Simulation summary

PBEsol predicts that a thin (001)-oriented layer of palladium diarsenide (slab thickness of about 9 Å) has an a-axis length of 5.998 angstrom, a lattice constant b of 5.998 angstrom, a mean nearest-neighbour distance of 2.438 angstrom and a z_max − z_min of the atomic positions of 7.023 angstrom. rev-vdW-DF2 gives tellurium replacing sulfur in TaWSSe3 (#156) (1 in every 4 substituted) an a-axis length of 3.365 angstrom, a cell length c of 13.03 angstrom, a doped-site bond distance d_avg, averaged over the 3 nearest neighbours of 2.791 angstrom and a volumetric strain based on volume per atom of 3.121 %. PBE gives zinc replacing boron (site 1 of 2) in AlB2P3 (#156) (1 in every 8 substituted) an a-axis length of 3.451 angstrom, a cell length c of 8.772 angstrom, a doped-site bond distance d_avg, averaged over the 4 nearest neighbours of 2.252 angstrom and a volumetric strain based on volume per atom of 3.655 %. PBEsol predicts that w-aluminium nitride has an a-axis length of 3.114 angstrom, a cell length c of 4.984 angstrom, a ρ_calc of 3.253 g/cm^3, a mean nearest-neighbour distance of 1.892 angstrom and a minimum nearest-neighbour distance of 1.892 angstrom. Experiment gives AlN (P63mc) a = 3.112 Å (wurtzite) and a density of 3.255 g/cm³.